First-principles data

formula  system  method  remark  result
the reaction HF* + O* → OH* + F* on Ru(0001)  -  rev-vdW-DF2  not checked against measurements  reaction energy E_rxn, non-interacting separate adsorbates -0.06 eV
reaction MoCpN* → MoN* + (Cp)* on Mo(110)  -  r²SCAN+rVV10//rev-vdW-DF2  this method puts whole depositions too far uphill  reaction energy E_rxn, non-interacting separate adsorbates 0.32 eV
reaction cyclo[C(CH2CH3)CH2CH2CHCH]* → EtCpH* + H* on Al/Ni-terminated NiAl(110)  EtCpH: 1-ethylcyclopentadiene  optB88-vdW//rev-vdW-DF2  not checked against measurements  reaction energy E_rxn, non-interacting separate adsorbates 0.15 eV
the reaction Al(N(CH3)2)2* → Al(N(CH3)2)* + N(CH3)2* on Al-terminated γ-TiAl(110)  -  r²SCAN+rVV10//rev-vdW-DF2  this method puts whole depositions too far uphill; the slab's lower magnetic state isn't used  reaction energy E_rxn, non-interacting separate adsorbates 0.71 eV
amorphous HfO2 surface with an OH density of 6.7 nm⁻²  reaction O-H* + HfI4 → O-HfI3* + HI at a full inhibitor layer of butylphosphonic acid (bound by BuPO3H2 + OH* → PC4H10O3* + H2O; 3.3 per nm²), less one molecule per cell,, 1.19 nm² cell  optB88-vdW//r²SCAN+rVV10  not checked against measurements; one patch of a glass that a learned potential made  energy of the separated products relative to the separated reactants -0.41 eV
amorphous WO3 with 4.1 OH per nm² (a model of tungsten's native oxide)  reaction BuPO3H2 → O2P(OH)Bu* + H* (by O-H scission; BuPO3H2 = butylphosphonic acid), 1.46 nm² cell  HSE06-D3(BJ)//r²SCAN+rVV10  not checked against measurements; one patch of a glass that a learned potential made; the product is barely a minimum  E(adsorbed products) − E(separated reactants) -1.23 eV
W (110), bare  reaction Si2Cl6 → Si2Cl5* + Cl*, 1.13 nm² cell  optB88-vdW//r²SCAN+rVV10  not checked against measurements  E(adsorbed products) − E(separated reactants) -3.51 eV
clean (100)-oriented TiC surface  reaction SiMe3(NMe2) → SiMe3* + NMe2* (SiMe3(NMe2) = (dimethylamino)trimethylsilane), 1.21 nm² cell  r²SCAN+rVV10  not checked against measurements  energy change from isolated reactants to adsorbed products, surface annealed -1.10 eV
Cu (111), bare  reaction AlMe2(OiPr) → C5H12AlO* + H* (by C-H scission; AlMe2(OiPr) = isopropoxodimethylaluminium) at a full inhibitor layer of butanethiol (bound by BuSH → C4H9S* + ½ H2; 6.1 per nm²), less one molecule per cell,, 1.48 nm² cell  rev-vdW-DF2//r²SCAN+rVV10  not checked against measurements; the inhibitors move aside, over an unknown barrier  E(adsorbed products) − E(separated reactants) 0.04 eV
amorphous SiO2 surface with an OH density of 4.1 nm⁻²  reaction [C2H3O2]* + Ru(dmpd)2 → dmpd* + [C2H3O2]Ru(dmpd) (Ru(dmpd)2 = bis(2,4-dimethylpentadienyl)ruthenium) at a full inhibitor layer of acetic acid (bound by AcOH + OH* → C2H3O2* + H2O; 3.4 per nm²), 1.45 nm² cell  rev-vdW-DF2//r²SCAN+rVV10  not checked against measurements; one patch of a glass that a learned potential made; the slab has a lower form  energy of the separated products relative to the separated reactants 1.70 eV
reaction NH2* + NH* → NH3* + N* on N-terminated ε-TaN(10-11)  -  rev-vdW-DF2  not checked against measurements  reaction energy E_rxn, non-interacting separate adsorbates 1.19 eV
Al–ligand bond scission in adsorbed Al(CH3CH(CH2)CH3)3Cl yielding surface-bound Al(CH3CH(CH2)CH3)2Cl and CH3CH(CH2)CH3 fragments on Al/Rh-terminated RhAl(110)  -  RPBE//rev-vdW-DF2  this method puts whole depositions too far uphill; an adsorbate has partly split  reaction energy E_rxn, non-interacting separate adsorbates -0.71 eV
dissociation of adsorbed Al(CH3)Br2 into Al(CH3)Br* and Br* on Al-terminated Al3Ti(110)  -  r²SCAN+rVV10//rev-vdW-DF2  this method puts whole depositions too far uphill  reaction energy E_rxn, non-interacting separate adsorbates 0.13 eV
Co(PF2)(PF3)2(a) → Co(PF3)2(a) + PF2(a), CoAl(110), Al/Co termination  -  r²SCAN+rVV10//rev-vdW-DF2  this method puts whole depositions too far uphill; the program warned about an electronic state; the slab's lower magnetic state isn't used  reaction energy E_rxn, non-interacting separate adsorbates 0.06 eV
Ti(0001) bearing 0.8 terrace Cl per nm²  etch step *TiCl2 + *Cl → TiCl3(g) (the Ti is an adatom, and takes Cl from the terrace), 1.19 nm² cell  r²SCAN+rVV10  not checked against measurements; other bonds change too; r2SCAN+rVV10's magnetism here may be an artefact  ΔE to the adsorbed final state, prior to desorption 0.11 eV
otherwise clean 1 ML Ge/Si(001)-(2×1)  reaction Cl* + H* → HCl(g) (recombinative desorption) at neighbouring atoms of two dimers in one row (Ge-Cl and Ge-H), 2.36 nm² cell  RPBE//r²SCAN+rVV10  not checked against measurements  net reaction energy to the desorbed, separated products 1.14 eV; energy change of reaction up to the adsorbed products 1.12 eV; product desorption energy 0.02 eV
wurtzite CoO(0001) with 5.7 bridging OH per nm² (a model of cobalt's native oxide)  reaction [C4H9S]* + MoCl5 → Cl* + [C4H9S]MoCl4 at a full inhibitor layer of butanethiol (bound by BuSH + OH* → C4H9S* + H2O; 5.7 per nm²), less one molecule per cell,, 1.40 nm² cell  rev-vdW-DF2//r²SCAN+rVV10  not checked against measurements; other bonds change too; this method nearly closes the oxide's gap  energy of the separated products relative to the separated reactants 0.04 eV
reaction C2* → 2 C* on Si-terminated tetragonal MoSi2(112)  -  RPBE//rev-vdW-DF2  not checked against measurements; the surface itself rearranges  reaction energy E_rxn, non-interacting separate adsorbates 0.57 eV
reaction Rh(acac)(CO)2* + H* → Rh(CO)2* + Hacac* on Si-terminated MnP-type RhSi(011) (axes b < a < c)  Hacac: acetylacetone (enol), acac: acetylacetonate  rev-vdW-DF2  this method puts whole depositions too far uphill  reaction energy E_rxn, non-interacting separate adsorbates -0.41 eV
otherwise H-saturated 4H-SiC(0001)  reaction SiHCl(g) → SiHCl* (addition to dangling bonds; the Si atom bridges the two sites) at two neighbouring top atoms (bare Si and bare Si), 0.98 nm² cell  RPBE//r²SCAN+rVV10  not checked against measurements; its electronic state is in doubt  reaction energy relative to the separated reactants -3.10 eV
dissociation of adsorbed CH3CH into CH3C* and H* on Si-terminated Mo5Si3(110)  -  RPBE//rev-vdW-DF2  not checked against measurements  reaction energy E_rxn, non-interacting separate adsorbates -0.13 eV
elementary step cyclo[CCHCHCHCH]* → cyclo[CCCHCHCH]* + H* on the Co/Si-terminated CoSi(100) surface  -  rev-vdW-DF2  not checked against measurements  reaction energy E_rxn, non-interacting separate adsorbates 0.58 eV
decomposition of surface-bound CH2C to surface-bound CHC and hydrogen adatom on Rh(211)  -  RPBE//rev-vdW-DF2  not checked against measurements  reaction energy E_rxn, non-interacting separate adsorbates -0.46 eV
hydrogenated amorphous silicon carbonitride (SiCN:H) with 39% H (modelled as Si36N22C28H54)  reaction Si-C + HF → Si-F + H-C of one molecule with one Si-C bond, at one 1.91 Å bond picked as typical, with the attacked Si bonded to 1 N and 3 C, and the leaving C to 4 Si at angles of 99°, 102° and 108° to the bond  r²SCAN on r²SCAN+rVV10 geometries  the same calculation in r2SCAN+rVV10 missed its lab check on reaction energies; the glass is a bond-switching model  reaction energy ΔE referenced to the isolated molecule and the bare glass, negative if favorable -0.44 eV
reaction TiCpNCl* → TiNCl* + (Cp)* on N/Ti-terminated TiN(100)  -  optB88-vdW//rev-vdW-DF2  this method puts whole depositions too far uphill  reaction energy E_rxn, non-interacting separate adsorbates 1.27 eV
the reaction CH3C(CH2)NC(CH3)NCCH2* → CH2C(CH2)NC(CH3)NCCH2* + H* on Ni-terminated δ-Ni2Si(100) (axes b < a < c)  -  RPBE//rev-vdW-DF2  not checked against measurements  reaction energy E_rxn, non-interacting separate adsorbates 0.39 eV
decomposition of surface-bound SiHF2 to surface-bound SiF2 and hydrogen adatom on Ir(211)  -  RPBE//rev-vdW-DF2  not checked against measurements  reaction energy E_rxn, non-interacting separate adsorbates -1.29 eV
reaction ZrI4* + Si* → ZrI3* + SiI* on Si-terminated ZrSi2(021) (axes c < a < b)  -  r²SCAN+rVV10//rev-vdW-DF2  this method puts whole depositions too far uphill  reaction energy E_rxn, non-interacting separate adsorbates -0.34 eV
Mo(NH3)I_ads → MoI_ads + NH3_ads on Mo2N(001) (β phase, Mo/N surface termination)  -  rev-vdW-DF2  this method puts whole depositions too far uphill; the program warned about an electronic state  reaction energy E_rxn, non-interacting separate adsorbates 0.04 eV
release of N,N'-dimethylacetamidinate from adsorbed Al(Me-amd)(CH3) as Me-amd*, leaving Al(CH3)*, on Al/Ir-terminated IrAl(110)  Me-amd: N,N'-dimethylacetamidinate  RPBE//rev-vdW-DF2  this method puts whole depositions too far uphill  reaction energy E_rxn, non-interacting separate adsorbates 0.01 eV
COH* → OH* + C* on Si-terminated NiSi2(111)  -  optB88-vdW//rev-vdW-DF2  not checked against measurements  reaction energy E_rxn, non-interacting separate adsorbates -0.93 eV
CCHCHCHC* → CHCHC* + CHC* on Al-terminated Al3Ta(110)  -  optB88-vdW//rev-vdW-DF2  not checked against measurements  reaction energy E_rxn, non-interacting separate adsorbates 0.49 eV